Simulation summary

Formula, Symmetry, Functional, Remark, top zone-centre optical mode [1/cm]
In2GeTe4, I-4m2, PET-MAD-S 1.6 (machine-learned potential), without LO-TO splitting, 170